Calculated properties

rev-vdW-DF2 predicts that an adlayer of dmpd on Ru(10-15) (1.69 nm² cell, dmpd: 2,4-dimethylpentadienyl) (remark: a forced packing, past saturation) has an eΦ at an adsorbate coverage of 3.0 per nm² of 3.61 eV and an average Bader charge per adsorbate at a coverage of 3.0 nm⁻² of -0.56 e. rev-vdW-DF2 predicts that surface-bound CHC on the (321) facet of molybdenum (supercell area of 1.11 nm²) (remark: the surface itself rearranges; a forced packing, past saturation) has an eΦ at an adsorbate coverage of 12.6 per nm² of 4.15 eV and an average Bader charge per adsorbate at a coverage of 12.6 nm⁻² of -0.88 e. rev-vdW-DF2 gives the NH$_{3}$(ads) layer on TiSi$_{2}$(131) (C54 phase, Si/Ti-term., a < b < c) (supercell area of 1.11 nm²) an eΦ at an adsorbate coverage of 0.9 per nm² of 3.63 eV, an average Bader charge per adsorbate at a coverage of 0.9 nm⁻² of 0.05 e, an eΦ at an adsorbate coverage of 3.6 per nm² of 2.36 eV, an average Bader charge per adsorbate at a coverage of 3.6 nm⁻² of -0.02 e, an eΦ at an adsorbate coverage of 5.4 per nm² of 2.27 eV and an average Bader charge per adsorbate at a coverage of 5.4 nm⁻² of -0.08 e. RPBE on rescaled r²SCAN geometries gives an unsupported (100) film with a thickness of 1.07 nm, made of copper in Fm$\bar{3}$m, cubic (6 layers of atoms, upper face decorated with ordered hydrogen adatoms at an areal density of 7.8 nm⁻²) (remark: this method missed its lab check on elements' work functions) a (Φ$_{top}$ + Φ$_{bottom}$)/2 of 4.34 eV.